Computed values

crystal & space group & case & functional & median group velocity of heat-carrying phonons along the direction of lowest thermal conductivity [km/s] & median heat-carrier lifetime in the least thermally conductive direction [ps] \\
\hline
GaGeAsSe & #156 & at 600 K & r2SCAN+rVV10 & 0.91 & 45 \\
K₂Ti₄O₉ (potassium tetratitanate) & #12 & at 600 K & r²SCAN & 2.4 & 4.2 \\